Task: estimate the r2SCAN+D3(BJ)-ATM result for Rb$_{2}$InScS$_{4}$ [No. 10].
Answer: V/N 25 Å³ per atom

Q: What does BEEF-vdW give for Ba$_{2}$AgCu [No. 160] (biaxially strained by -2% in the (11$\bar{2}$0) plane)?
A: The V/N is 39 Å³ per atom.

Q: What does PET-MAD-S 1.6 (machine-learned potential) give for Cd$_{4}$STe$_{3}$ [No. 156]?
A: The V/N is 33 Å³ per atom.

Q: What does SevenNet-l3i5+D3(BJ) (machine-learned potential) give for CaMg$_{5}$P$_{4}$ [No. 164] (biaxially strained by +2.4% in the (0001) plane)?
A: The V/N is 20 Å³ per atom.

Task: estimate the r2SCAN result for ZrS$_{2}$ [No. 227].
Answer: V/N 24 Å³ per atom

Q: What does PBEsol give for CdHgZn$_{2}$Te$_{4}$ [No. 111]?
A: The V/N is 31 Å³ per atom.

Q: What does LDA give for H5NBr2 [Imm2] (at 4 GPa)?
A: The V/N is 13 Å³ per atom.

Task: estimate the SCAN result for SrAg$_{2}$Te$_{2}$ [No. 164].
Answer: V/N 29 Å³ per atom